First-principles data

* PbSe (Cmcm): LDA calculated lowest direct bandgap 0.644 eV [experimental value: PbSe (rocksalt, Fm-3m): smallest direct gap = 0.29 eV (300 K)]
* InGa2AlO6 (Cm), +0.5% equibiaxial strain in (001): PBEsol volume per atom 11.2 Å^3/atom